Compound & Symmetry & Theory & ε$_{1}$ at 633 nm & Imaginary permittivity ε″ at 633 nm \\
\hline
Rh4IrZn & Pmmm & r2SCAN meta-GGA & -33 & 33 \\
Sc4Ni3Ga16 & P4/mmm & r2SCAN meta-GGA & 0.71 & 30 \\
Hf$_{2}$NiP$_{2}$ & P6$_{3}$/mmc, #194 & r2SCAN meta-GGA & 4.3 & 20 \\
La$_{4}$SnS$_{3}$ & I4/mmm, #139 & r2SCAN+rVV10 & 2.3 & 7.8 \\
EuAuGe & Imm2, #44 & r2SCAN meta-GGA & 9.5 & 16 \\
LaRhPF & P4/nmm, #129 & r2SCAN meta-GGA & 6.4 & 13 \\
PdAuZn4 & C2/m & r2SCAN meta-GGA & -16 & 11 \\
Ni$_{3}$Te$_{4}$ & C2/m, #12 & r2SCAN meta-GGA & -11 & 14 \\
Nb$_{12}$InSb$_{3}$ & Pmmm, #47 & r2SCAN meta-GGA & 2.6 & 27 \\
Ba$_{2}$AuZn$_{3}$Ga$_{4}$ & P-4m2, #115 & r2SCAN meta-GGA & -6.1 & 15 \\
Ca$_{6}$Ag$_{5}$ & Immm, #71 & r2SCAN meta-GGA & -8.6 & 6.4 \\
ZrGeTe & P4/nmm & r2SCAN meta-GGA & 12 & 9.2 \\
Ba$_{3}$Fe$_{2}$AlO$_{9}$ & P-3m1, #164 & r2SCAN+U & 1.7 & 3.4 \\
CaIrP & I4$_{1}$md, #109 & r2SCAN meta-GGA & -3.0 & 14 \\
GaTh$_{5}$Se$_{4}$ & I4/m, #87 & r2SCAN+rVV10 & -4.0 & 9.1 \\
MgPd$_{6}$Ag$_{2}$ & P4$_{2}$/mnm, #136 & r2SCAN meta-GGA & -9.0 & 17 \\
BaPd$_{2}$Bi & Pmmn, #59 & r2SCAN+rVV10 & 4.1 & 12 \\
Hf2Fe2Al & Cmmm & r2SCAN meta-GGA & 3.9 & 26 \\
Pd$_{5}$PtAl$_{6}$ & Immm, #71 & r2SCAN meta-GGA & -7.1 & 1.7 \\
Sr$_{3}$Pd$_{2}$P$_{4}$ & C2/m, #12 & r2SCAN meta-GGA & 6.2 & 8.5 \\
NiPd3 & Pmm2 & r2SCAN meta-GGA & -12 & 20 \\
ε-NiIn & - & r2SCAN meta-GGA & -5.2 & 15 \\
CaPtAgGa$_{2}$ & P4/nmm, #129 & r2SCAN meta-GGA & -13 & 13 \\
YCu3Ga2 & P63/mmc & r2SCAN meta-GGA & -7.9 & 14 \\